SCAN+rVV10 run on BaCdTe2 in I-4m2 finished: harmonic mean of the directional hole effective masses = 0.266 m_0